Formula, Space group, Method, Remark, Highest zone-center phonon frequency [cm-1]
Pd2B, C2/m, PBEsol, without LO-TO splitting, 563